When rhombohedral In4Al2P3SbAs2 (space group R3, No. 146) is calculated with MS0 (remark: doubtful: it includes the strain energy of another functional's geometry), the ΔE_mix vs. R3 In4Al2P3As3 and R3 In4Al2P3Sb3 is 5.948 meV per atom.